Relaxed structures from a DFT study of a Ga vacancy near the interface of SiO2 on the polar faces of Al0.25Ga0.75N

They can include metastable forms and reference structures, such as a clean host or a free molecule. Learned potentials proposed many of the starting structures, and made any amorphous part.

A periodic cell (Al20Ga58H6N75O73Si33, charge +1, net moment 2 μB), relaxed in r2SCAN:
265
Lattice="11.4786 0 0 -0.4415 11.4701 0 0.8757 -0.6175 24.9292" pbc="T T T"
N 2.32 8.801 0.409
N 8.515 7.131 0.49
N 4.713 10.989 0.494
N 9.433 4.118 0.713
N 3.319 5.676 0.722
N 0.186 6.393 0.708
N 5.444 7.904 0.655
Ga 3.816 0.817 0.791
N 6.264 4.856 0.752
N 10.767 9.514 0.827
N 7.82 10.302 0.841
N 1.937 0.337 0.867
N 7.285 1.873 0.875
N 4.177 2.677 0.949
N 10.489 1.101 1.039
N 1.07 3.297 0.96
Ga 10.315 7.671 1.238
Ga 4.103 9.261 1.174
Ga 6.835 0.055 1.327
Ga 8.056 5.374 1.266
Ga 1.937 7.002 1.272
Ga 7.243 8.484 1.292
Al 1.067 9.979 1.34
Ga 9.079 2.354 1.444
Ga 2.814 3.952 1.447
Ga 11.186 4.653 1.355
Al 5.042 6.15 1.368
Ga 5.964 3.136 1.513
Al 9.527 10.809 1.455
Al 0.729 1.54 1.623
N 1.048 9.77 3.14
N 10.244 7.667 3.206
N 7.156 8.468 3.243
N 4.105 9.245 3.181
N 6.778 0.084 3.278
N 11.181 4.663 3.299
N 8.035 5.413 3.25
N 5.02 6.212 3.27
N 2.004 6.951 3.255
N 9.439 10.766 3.324
N 9.026 2.371 3.383
N 5.919 3.18 3.419
N 2.835 3.964 3.377
N 0.793 1.536 3.577
Al 2.357 8.755 3.841
Ga 10.812 9.467 3.829
Ga 9.4 4.197 3.946
Al 6.323 4.972 3.928
Al 3.286 5.739 3.916
Ga 0.172 6.488 3.864
Ga 8.506 7.2 3.893
Al 5.423 7.991 3.853
Ga 7.661 10.245 3.916
Ga 4.579 11.021 3.886
Ga 10.332 1.048 4.003
Ga 7.233 1.855 3.975
Ga 4.13 2.657 3.989
Ga 1.055 3.494 4.004
N 1.954 0.974 4.239
N 1.836 0.563 5.597
N 6.31 4.991 5.819
N 3.224 5.781 5.813
N 0.17 6.486 5.842
N 8.503 7.265 5.847
N 5.393 8.051 5.763
N 2.389 8.776 5.781
N 10.735 9.54 5.788
N 4.55 11.045 5.846
N 10.268 1.132 5.911
N 7.167 1.855 5.903
N 4.101 2.685 5.898
N 0.973 3.511 5.909
N 9.426 4.236 5.887
N 7.587 10.327 5.868
Ga 1.02 10.072 6.321
Ga 3.669 0.886 6.443
Al 1.909 7.017 6.411
Al 4.115 9.276 6.434
Al 6.739 0.11 6.483
Ga 0.519 1.725 6.513
Ga 8.941 2.429 6.48
Ga 5.895 3.213 6.504
Ga 2.763 4.005 6.485
Al 11.154 4.754 6.474
Ga 8.063 5.49 6.528
Ga 4.999 6.273 6.509
Ga 10.285 7.772 6.453
Ga 7.153 8.522 6.499
Ga 9.397 10.786 6.463
N 1.91 7.001 8.309
N 4.162 9.267 8.344
N 1.053 10.167 8.317
N 6.731 0.135 8.373
N 3.634 0.918 8.387
N 0.625 1.617 8.421
N 8.95 2.418 8.39
N 5.845 3.255 8.447
N 2.792 3.957 8.404
N 11.162 4.707 8.351
N 10.262 7.808 8.399
N 9.409 10.796 8.389
N 8.017 5.474 8.476
N 5.044 6.277 8.497
N 7.112 8.508 8.46
Al 4.095 2.708 8.943
Ga 0.102 6.505 8.949
Ga 2.351 8.813 8.878
Al 1.934 0.406 9.041
Ga 10.276 1.129 8.987
Ga 7.184 1.934 9.04
Ga 9.396 4.199 9.036
Ga 3.256 5.73 9.041
Ga 10.77 9.58 9.049
Ga 7.631 10.307 9.01
Ga 4.531 11.074 9.021
Ga 1.012 3.436 9.056
Al 6.302 4.982 9.146
Ga 8.5 7.273 9.11
Al 5.4 8.04 9.152
N 4.067 2.754 10.775
N 2.337 8.736 10.816
N 10.283 1.148 10.882
N 9.417 4.132 10.941
N 0.138 6.525 10.869
N 7.674 10.318 10.923
N 1.977 0.422 10.986
N 7.235 1.942 10.985
N 0.976 3.34 10.991
N 3.182 5.761 11.021
N 8.52 7.273 11.048
N 4.51 11.057 11.004
N 6.298 4.959 11.101
N 5.32 8.107 11.143
N 10.819 9.614 11.051
Al 1.858 7.001 11.186
Ga 6.773 0.138 11.53
Ga 3.791 1.036 11.528
Ga 11.182 4.707 11.53
Ga 9.417 10.857 11.543
Al 0.533 1.567 11.566
Al 9.004 2.397 11.57
Ga 5.799 3.11 11.587
Al 3.92 9.367 11.646
Ga 1.162 10.087 11.575
Ga 2.732 3.927 11.661
Ga 8.145 5.437 11.674
Ga 10.315 7.777 11.741
Ga 7.198 8.567 11.691
Ga 4.957 6.242 11.812
O 5.038 1.979 13.026
O 2.661 9.756 13.098
O 11.702 0.958 13.175
H 2.798 3.818 13.178
O 6.925 -0.048 13.298
O 9.3 2.147 13.257
O 11.387 5.169 13.265
H 10.522 7.909 13.254
O 8.691 5.276 13.382
O 7.506 8.93 13.459
O 4.974 6.021 13.633
O 9.073 11.049 13.73
Si 10.287 1.092 13.964
Si 7.485 10.424 14.048
Si 10.081 5.251 14.195
Si 5.186 2.277 14.642
O 3.267 7.696 14.586
O 6.373 3.41 14.749
Si 3.001 9.278 14.674
O 4.391 10.044 14.902
Si 4.129 6.361 14.967
O 3.716 2.729 15.141
O 10.149 4.006 15.217
O 10.094 6.562 15.181
O 2.988 5.239 15.281
O 10.621 1.463 15.497
O 5.587 1.022 15.562
O 6.911 10.493 15.571
O 1.144 3.246 15.695
Si 2.679 3.75 15.844
O 1.894 9.535 15.822
O 7.746 5.589 15.884
Si 5.358 10.923 15.858
Si 11.057 2.96 16.016
Si 7.11 4.076 16.049
O 5.034 6.609 16.332
Si 8.94 6.667 16.291
O 8.63 8.264 16.526
O 8.117 3.007 16.73
O 10.934 9.63 16.654
O 5.902 4.28 17.116
Si 0.981 9.366 17.169
O 4.859 10.576 17.348
O 2.968 3.749 17.416
Si 9.483 9.379 17.355
O 10.604 3.065 17.579
O 8.64 10.742 17.626
Si 5.576 5.774 17.653
O 9.456 6.171 17.746
O 1.093 7.902 17.908
Si 9.046 2.964 18.071
O 1.453 10.502 18.251
O 6.906 6.283 18.483
O 4.38 5.631 18.722
Si 3.139 4.585 18.766
O 8.858 1.585 18.872
Si 8.412 5.775 18.922
O 9.88 8.893 18.856
Si 4.939 10.988 18.91
Si 8.486 0.027 18.953
O 1.83 5.509 19.005
O 8.549 4.16 19.064
O 6.914 -0.119 19.16
O 4.517 0.874 19.171
Si 1.384 7.039 19.278
Si 1.7 -0.393 19.768
O 3.436 3.416 19.84
O 4.465 9.693 19.786
O 2.099 1.166 19.957
O 2.594 7.798 20.036
Si 3.582 1.832 20.102
Si 9.961 9.822 20.192
O 11.213 10.834 20.204
O 8.89 6.485 20.292
O 11.567 6.875 20.258
O 8.677 10.783 20.27
Si 3.281 9.088 20.719
O 2.183 10.274 20.827
Si 10.183 7.105 21.049
O 10.037 8.699 21.337
O 4.272 1.829 21.575
O 5.815 -0.285 22.041
O 3.662 8.648 22.251
Si 5.274 1.112 22.586
O 10.128 6.416 22.555
O 6.211 8.547 23.056
O 1.576 7.249 23.221
O 5.368 4.108 23.253
O 11.506 4.212 23.299
O 6.447 1.874 23.403
O 8.81 4.029 23.385
O 2.776 4.637 23.357
O 7.444 6.192 23.395
Ga 6.134 10.283 23.39
O 1.595 0.879 23.49
O 10.218 1.845 23.468
O 4.72 6.543 23.516
Si 2.698 8.335 23.538
O 7.844 10.861 23.511
O 8.782 8.291 23.589
O 1.957 9.807 23.634
Ga 7.052 3.685 23.731
Ga 1.214 5.516 23.678
Si 8.996 6.701 23.678
O 10.413 10.333 23.682
O 4.175 0.519 23.785
Si 10.237 3.407 23.826
Si 4.226 5.022 23.847
Si 6.186 7.177 23.803
Si 2.681 -0.139 24.02
Ga 11.351 0.573 23.96
Si 8.935 9.82 24.003
H 11.573 8.996 24.739
H 8.146 1.25 24.778
H 5.182 2.235 24.873
H 1.947 2.592 24.864

A periodic cell (Al20Ga58H6N75O73Si33, charge -3), relaxed in r2SCAN:
265
Lattice="11.4786 0 0 -0.4415 11.4701 0 0.8757 -0.6175 24.9292" pbc="T T T"
H 4.105 2.536 0.02
N 2.283 8.823 0.397
N 8.47 7.181 0.477
N 4.562 11.068 0.649
N 9.382 4.15 0.651
N 6.22 4.878 0.708
N 3.276 5.695 0.678
N 0.14 6.441 0.677
N 5.407 7.905 0.666
N 7.211 1.894 0.832
N 1.005 3.367 0.823
N 10.719 9.563 0.769
N 7.761 10.31 0.799
N 1.85 0.394 0.884
N 10.352 1.118 0.904
N 4.09 2.625 1.031
Ga 8.011 5.397 1.236
Ga 10.282 7.723 1.227
Ga 4.059 9.272 1.198
Ga 6.775 0.08 1.331
Ga 11.14 4.684 1.329
Ga 1.899 7.026 1.26
Ga 7.195 8.509 1.3
Al 1.015 10.035 1.322
Ga 8.999 2.381 1.4
Ga 2.749 3.955 1.403
Al 4.993 6.148 1.355
Al 9.466 10.844 1.415
Al 0.572 1.629 1.548
Ga 5.885 3.145 1.463
Ga 3.631 0.8 1.574
N 1.037 9.748 3.106
N 8.006 5.444 3.212
N 1.972 6.952 3.23
N 10.216 7.712 3.184
N 7.127 8.472 3.235
N 4.092 9.175 3.178
N 6.815 0.067 3.262
N 0.505 1.744 3.332
N 8.915 2.409 3.326
N 2.775 4.006 3.324
N 11.129 4.732 3.26
N 4.986 6.193 3.251
N 9.426 10.786 3.274
N 5.921 3.232 3.365
N 3.828 0.871 3.5
Ga 0.136 6.503 3.836
Al 5.397 7.956 3.84
Al 2.334 8.737 3.827
Ga 10.802 9.517 3.807
Ga 4.636 10.94 3.838
Ga 10.324 1.132 3.89
Ga 7.174 1.867 3.936
Ga 4.128 2.731 3.876
Ga 0.984 3.426 3.914
Ga 9.372 4.2 3.893
Al 6.308 4.973 3.902
Al 3.237 5.725 3.893
Ga 8.487 7.208 3.861
Ga 7.674 10.256 3.888
Ga 3.545 0.784 5.642
N 5.372 7.992 5.749
N 10.23 1.106 5.827
N 4.061 2.658 5.829
N 9.394 4.206 5.848
N 6.279 4.948 5.798
N 3.196 5.733 5.796
N 0.142 6.45 5.821
N 8.465 7.221 5.815
N 2.366 8.699 5.764
N 10.699 9.496 5.766
N 7.568 10.29 5.839
N 4.565 10.952 5.811
N 7.126 1.824 5.871
N 0.948 3.476 5.854
Al 6.695 0.072 6.434
N 1.904 0.336 6.372
Ga 0.517 1.66 6.379
Ga 8.915 2.39 6.429
Ga 2.732 3.931 6.441
Al 11.132 4.7 6.433
Al 1.887 6.957 6.392
Ga 10.246 7.725 6.405
Al 4.087 9.227 6.4
Ga 0.994 9.966 6.361
Ga 9.374 10.78 6.399
Ga 5.826 3.152 6.47
Ga 8.028 5.441 6.496
Ga 4.965 6.219 6.488
Ga 7.127 8.49 6.46
N 6.714 0.087 8.322
N 11.119 4.669 8.324
N 1.882 6.925 8.302
N 4.125 9.18 8.309
N 9.359 10.772 8.337
Al 1.91 0.363 8.396
N 0.514 1.636 8.356
N 8.9 2.386 8.352
N 5.815 3.223 8.425
N 2.76 3.906 8.382
N 10.195 7.726 8.352
N 7.08 8.461 8.429
N 0.968 9.98 8.377
N 7.976 5.423 8.453
N 5.008 6.217 8.487
N 3.656 0.88 8.747
Ga 10.243 1.108 8.942
Al 4.078 2.684 8.945
Ga 0.064 6.457 8.913
Ga 2.331 8.728 8.874
Ga 4.53 10.983 8.95
Ga 7.14 1.885 8.995
Ga 0.975 3.379 9.017
Ga 9.359 4.153 9.011
Ga 3.219 5.663 9.037
Ga 10.662 9.5 8.963
Ga 7.588 10.272 8.961
Al 6.271 4.932 9.134
Ga 8.45 7.213 9.076
Al 5.372 7.979 9.12
N 4.038 2.743 10.817
N 11.576 6.492 10.84
N 2.283 8.703 10.831
N 1.775 0.361 10.918
Ga 3.571 0.876 10.86
N 10.203 1.122 10.857
N 7.188 1.888 10.932
N 9.376 4.097 10.939
N 7.589 10.288 10.883
N 0.944 3.317 10.966
N 3.147 5.726 11.04
N 8.47 7.218 11.022
N 10.65 9.53 10.95
N 4.468 10.941 10.969
N 6.275 4.926 11.105
N 5.306 8.039 11.092
Al 1.816 6.966 11.194
Ga 0.981 10.063 11.163
Ga 9.33 10.832 11.447
Ga 6.659 0.109 11.509
Al 0.475 1.538 11.5
Al 8.93 2.354 11.546
Ga 11.157 4.671 11.497
Ga 5.771 3.065 11.596
Ga 7.158 8.531 11.643
Ga 2.704 3.857 11.685
Ga 8.116 5.4 11.687
Ga 10.254 7.732 11.695
Al 3.911 9.273 11.677
Ga 4.932 6.214 11.798
O 11.643 1.093 13.158
O 5.386 2.202 13.163
H 2.715 3.82 13.212
O 11.396 5.172 13.234
H 10.483 7.871 13.204
O 3.064 9.221 13.244
O 6.88 -0.127 13.274
O 9.191 2.157 13.261
O 8.714 5.321 13.414
O 7.545 8.9 13.411
O 4.97 6.214 13.652
O 9.06 11.068 13.71
Si 10.236 1.133 13.93
Si 7.499 10.396 13.992
Si 10.119 5.272 14.195
Si 5.396 2.395 14.735
Si 3.197 9.227 14.854
O 6.471 3.603 15.004
Si 4.325 6.338 15.12
O 4.309 10.353 15.113
O 3.874 2.715 15.219
O 10.261 4.034 15.237
O 10.18 6.572 15.214
O 3.117 5.242 15.283
O 3.638 7.774 15.352
O 10.631 1.488 15.472
O 6.983 10.456 15.538
O 5.889 1.164 15.673
O 1.271 3.224 15.676
Si 2.805 3.748 15.832
O 1.861 9.526 15.769
Si 5.505 11.045 15.925
Si 11.173 2.95 15.98
O 7.949 5.534 16.103
Si 7.305 4.035 16.296
O 5.35 6.28 16.415
Si 9.098 6.673 16.39
O 8.698 8.254 16.6
O 10.926 9.72 16.714
O 8.347 2.919 16.828
Si 1 9.423 17.141
O 3.095 3.805 17.409
Si 9.492 9.412 17.427
O 6.232 4.127 17.522
O 5.185 10.663 17.459
O 10.826 3.037 17.582
O 8.584 10.73 17.744
O 9.67 6.244 17.85
Si 5.796 5.649 17.851
O 1.08 7.978 17.93
Si 9.299 2.93 18.148
O 1.519 10.57 18.195
O 7.099 6.26 18.658
Si 3.221 4.637 18.764
O 4.519 5.617 18.831
O 1.931 5.598 18.917
O 9.911 8.908 18.914
Si 5.512 -0.365 18.997
O 9.131 1.573 18.995
Si 8.636 5.778 19.014
Si 8.567 0.068 19.102
O 4.548 0.941 19.114
O 8.837 4.165 19.112
Si 1.477 7.109 19.265
O 6.997 0.114 19.39
Si 1.76 -0.351 19.722
O 3.402 3.465 19.845
O 4.566 9.794 19.833
O 2.152 1.202 19.936
O 2.733 7.867 19.937
Si 3.628 1.886 20.082
O 11.26 10.899 20.129
Si 10.057 9.839 20.242
O 11.732 6.878 20.327
O 9.08 6.488 20.385
O 8.743 10.754 20.383
Si 3.359 9.144 20.715
O 2.214 10.285 20.77
Si 10.36 7.131 21.142
O 10.258 8.729 21.371
O 4.387 1.915 21.494
O 5.713 -0.282 22.146
O 3.666 8.642 22.226
Si 5.239 1.17 22.626
O 10.209 6.487 22.649
O 5.339 4.15 23.196
O 1.554 7.33 23.195
O 6.141 8.647 23.187
O 10.211 1.917 23.333
O 8.777 4.091 23.33
O 11.488 4.265 23.252
O 2.749 4.73 23.281
O 6.475 1.92 23.358
O 7.426 6.271 23.359
O 1.546 0.864 23.475
O 4.713 6.577 23.488
O 8.744 8.348 23.492
Si 2.698 8.395 23.54
O 10.28 10.393 23.534
O 8.138 -0.565 23.562
O 2.058 9.9 23.615
Ga 5.947 10.374 23.607
Ga 7.015 3.704 23.715
Ga 1.182 5.584 23.67
Si 8.974 6.771 23.681
O 4.095 0.751 23.75
Si 10.207 3.456 23.769
Si 4.202 5.059 23.815
Si 6.159 7.225 23.827
Ga 11.285 0.601 23.888
Si 8.832 9.873 23.965
Si 2.722 -0.033 24.07
H 8.05 1.243 24.737
H 1.903 2.717 24.729
H 11.534 9.033 24.68

A periodic cell (Al20Ga58H6N75O73Si33, charge -2, net moment 1 μB), relaxed in r2SCAN:
265
Lattice="11.4786 0 0 -0.4415 11.4701 0 0.8757 -0.6175 24.9292" pbc="T T T"
N 2.264 8.835 0.409
N 8.46 7.175 0.498
N 4.584 11.041 0.56
N 9.367 4.145 0.671
N 6.21 4.881 0.733
N 3.26 5.711 0.702
N 0.124 6.44 0.692
N 5.392 7.918 0.665
N 1.828 0.391 0.847
N 0.997 3.372 0.836
N 10.706 9.562 0.798
N 7.745 10.318 0.818
N 10.348 1.121 0.916
N 7.187 1.892 0.859
N 4.089 2.698 0.93
Ga 10.267 7.721 1.24
Ga 4.044 9.281 1.198
Ga 6.747 0.073 1.339
Ga 3.676 0.836 1.252
Ga 11.125 4.683 1.339
Ga 7.999 5.395 1.253
Ga 1.881 7.034 1.271
Ga 7.182 8.511 1.303
Al 1.004 10.043 1.335
Ga 8.985 2.375 1.41
Ga 2.735 3.967 1.421
Al 4.981 6.16 1.364
Al 9.453 10.848 1.428
Al 0.574 1.63 1.541
Ga 5.864 3.154 1.493
N 1.025 9.769 3.126
N 3.9 0.902 3.189
N 7.979 5.434 3.231
N 1.951 6.954 3.247
N 10.201 7.714 3.202
N 7.106 8.475 3.243
N 4.065 9.191 3.198
N 6.721 0.07 3.287
N 0.51 1.74 3.333
N 8.899 2.401 3.342
N 2.761 3.992 3.35
N 11.111 4.726 3.275
N 4.967 6.201 3.264
N 9.392 10.792 3.293
N 5.851 3.2 3.403
Ga 0.118 6.501 3.848
Al 5.377 7.967 3.849
Al 2.312 8.739 3.847
Ga 10.783 9.522 3.821
Ga 10.32 1.129 3.903
Ga 4.047 2.67 3.945
Ga 0.964 3.428 3.932
Ga 9.351 4.199 3.904
Al 6.273 4.963 3.91
Al 3.222 5.724 3.901
Ga 8.466 7.209 3.868
Ga 7.629 10.264 3.892
Ga 4.52 10.959 3.911
Ga 7.151 1.863 3.95
N 10.236 1.113 5.842
N 6.272 4.963 5.809
N 3.189 5.738 5.809
N 0.133 6.454 5.834
N 8.457 7.23 5.824
N 5.361 8.008 5.763
N 2.359 8.707 5.791
N 10.704 9.504 5.785
N 7.562 10.295 5.847
N 7.123 1.831 5.891
N 4.063 2.652 5.879
N 0.943 3.478 5.873
N 9.386 4.213 5.859
N 4.55 10.984 5.868
N 1.889 0.341 6.413
Ga 0.531 1.653 6.404
Ga 8.917 2.396 6.432
Al 11.124 4.705 6.441
Al 1.876 6.963 6.401
Ga 10.24 7.732 6.41
Al 4.08 9.232 6.425
Ga 0.997 9.995 6.383
Ga 9.373 10.784 6.398
Al 6.714 0.075 6.455
Ga 3.686 0.844 6.464
Ga 5.842 3.183 6.484
Ga 2.721 3.948 6.459
Ga 8.025 5.453 6.502
Ga 4.956 6.231 6.497
Ga 7.121 8.495 6.47
N 6.707 0.094 8.35
N 11.111 4.68 8.333
N 1.877 6.923 8.312
N 4.121 9.2 8.339
N 9.348 10.775 8.338
N 0.493 1.656 8.389
N 8.888 2.397 8.356
N 5.809 3.232 8.446
N 2.758 3.905 8.404
N 10.183 7.726 8.359
N 7.073 8.466 8.439
N 0.958 9.973 8.435
N 3.697 0.897 8.486
N 7.967 5.429 8.46
N 5.001 6.226 8.5
Al 1.852 0.362 8.56
Ga 10.218 1.112 8.936
Ga 0.056 6.466 8.923
Ga 2.33 8.714 8.886
Ga 7.139 1.897 9.009
Al 4.077 2.687 8.96
Ga 0.96 3.4 9.024
Ga 9.352 4.162 9.014
Ga 3.215 5.669 9.047
Ga 10.636 9.494 8.969
Ga 7.586 10.273 8.973
Ga 4.53 10.995 8.996
Al 6.267 4.942 9.145
Ga 8.441 7.215 9.086
Al 5.369 7.986 9.134
N 1.823 0.38 10.771
N 10.202 1.115 10.846
N 4.033 2.7 10.823
N 11.571 6.497 10.849
N 2.289 8.696 10.848
N 9.376 4.101 10.94
N 7.588 10.288 10.893
N 7.197 1.896 10.951
N 0.944 3.321 10.976
N 8.466 7.221 11.032
N 10.646 9.54 10.96
N 4.453 10.97 10.997
Ga 3.602 0.891 11.112
N 6.268 4.924 11.116
N 3.144 5.721 11.053
N 5.302 8.05 11.106
Ga 0.979 10.057 11.097
Al 1.809 6.96 11.216
Al 0.477 1.533 11.448
Ga 6.688 0.116 11.523
Al 8.951 2.359 11.547
Ga 11.15 4.677 11.508
Ga 9.328 10.834 11.478
Ga 5.783 3.07 11.614
Ga 2.692 3.867 11.69
Ga 8.118 5.402 11.698
Ga 10.251 7.736 11.712
Ga 7.158 8.531 11.659
Al 3.906 9.266 11.7
Ga 4.932 6.218 11.812
O 11.696 0.997 13.093
O 5.335 2.17 13.155
O 9.274 2.152 13.247
H 2.76 3.777 13.212
O 11.417 5.174 13.239
H 10.476 7.877 13.22
O 6.895 -0.116 13.285
O 3.052 9.28 13.253
O 8.735 5.312 13.413
O 7.541 8.902 13.423
O 4.991 6.209 13.654
O 9.079 11.056 13.681
Si 10.302 1.102 13.902
Si 7.509 10.398 14.005
Si 10.137 5.263 14.203
Si 5.398 2.38 14.737
Si 3.201 9.238 14.867
O 6.495 3.576 14.965
Si 4.334 6.338 15.12
O 4.345 10.33 15.122
O 3.886 2.712 15.234
O 10.273 4.012 15.226
O 10.197 6.559 15.22
O 3.137 5.233 15.277
O 3.622 7.765 15.315
O 10.705 1.464 15.433
O 7.006 10.467 15.551
O 5.895 1.155 15.672
O 1.288 3.226 15.664
Si 2.818 3.749 15.845
O 1.879 9.537 15.793
Si 5.522 11.04 15.947
Si 11.196 2.937 15.97
O 7.96 5.521 16.086
Si 7.316 4.022 16.271
O 5.358 6.3 16.411
Si 9.108 6.658 16.393
O 8.711 8.239 16.604
O 10.939 9.703 16.725
O 8.353 2.905 16.812
Si 1.012 9.417 17.162
O 3.088 3.811 17.422
Si 9.505 9.393 17.438
O 6.224 4.12 17.478
O 5.188 10.669 17.476
O 10.834 3.009 17.565
O 8.594 10.709 17.75
Si 5.806 5.642 17.838
O 9.681 6.224 17.849
O 1.101 7.972 17.949
Si 9.305 2.91 18.135
O 1.523 10.566 18.215
O 7.112 6.237 18.646
Si 3.234 4.636 18.779
O 4.535 5.612 18.824
O 9.925 8.891 18.925
Si 5.523 -0.374 19.022
O 9.143 1.556 18.984
O 1.948 5.598 18.951
Si 8.646 5.755 19.012
Si 8.579 0.053 19.105
O 8.845 4.142 19.1
O 4.558 0.93 19.16
Si 1.484 7.107 19.293
O 7.011 0.104 19.396
Si 1.766 -0.348 19.738
O 4.581 9.773 19.842
O 2.14 1.213 19.929
O 3.429 3.462 19.855
O 2.724 7.873 19.983
Si 3.62 1.881 20.103
O 11.276 10.87 20.162
O 11.729 6.872 20.343
Si 10.062 9.821 20.256
O 9.083 6.458 20.389
O 8.755 10.745 20.389
Si 3.369 9.154 20.737
O 2.249 10.32 20.787
Si 10.352 7.113 21.154
O 10.235 8.709 21.39
O 4.33 1.902 21.543
O 5.748 -0.274 22.096
O 3.666 8.674 22.262
Si 5.229 1.142 22.626
O 10.202 6.47 22.664
O 6.17 8.61 23.12
O 5.328 4.147 23.233
O 1.558 7.299 23.194
O 8.765 4.083 23.349
O 11.479 4.242 23.274
O 2.738 4.707 23.311
O 1.527 0.873 23.441
O 6.444 1.912 23.375
O 10.178 1.903 23.36
O 7.422 6.25 23.381
O 8.164 -0.573 23.542
O 4.698 6.576 23.5
O 8.747 8.334 23.529
Si 2.671 8.389 23.546
Ga 5.986 10.337 23.528
O 1.964 9.866 23.604
O 10.298 10.374 23.571
O 4.099 0.639 23.748
Ga 7.007 3.701 23.731
Ga 1.169 5.566 23.681
Si 8.97 6.754 23.697
Si 10.192 3.445 23.788
Si 4.187 5.061 23.837
Si 6.154 7.216 23.819
Ga 11.273 0.599 23.892
Si 2.669 -0.067 24.026
Si 8.841 9.864 23.979
H 1.9 2.733 24.741
H 11.523 9.038 24.709
H 8.022 1.246 24.763
H 5.05 2.156 24.849
